Simulation summary

| formula | space group | system | theory | remark | result |
|---|---|---|---|---|---|
| Ge | I4/mmm | initially I4/mmm | PBE | doubtful: it includes the strain energy of another functional's geometry | energy relative to the diamond cubic phase 300.6 meV per atom |
| Ag2NiSiO4 | Pc | - | PBE+U | - | cell parameter a 5.753 Å; b-axis length 5.424 Å; c 8.734 Å; conventional-cell β 128.6 ° |
| SnSi2O6 | C2 | -2.4% (001) biaxial strain, out-of-plane dimension fixed | PBE | - | average nearest-neighbour interatomic distance 1.675 Å; shortest bond length from O to its first coordination sphere 1.636 Å; distance from oxygen to the furthest atom in its first coordination sphere 1.653 Å |
| GaBO2S | Ima2 | - | PBE | - | mean atomic volume 14.1 Å3/atom |